Simulation summary

rev-vdW-DF2 predicts that the surface reaction CH3CH_ads → CH3_ads + CH_ads at the Co/Si-terminated (110) surface of CoSi2 has a C-C distance in the transition state (breaking bond) of 1.97 Å, a magnitude of the transition state's imaginary frequency (rigid slab) of 436 cm-1, a net Bader charge on the adsorbate in the transition state of -1.25 e and a zero-point correction to the forward barrier of -0.08 eV.